Computed values

r2SCAN+rVV10//rev-vdW-DF2 gives CH3Cl* dissociation to CH3* + Cl* at the (100) surface of rhodium (remark: not checked against measurements) a ΔE of reaction with adsorbates at infinite separation of -1.79 eV.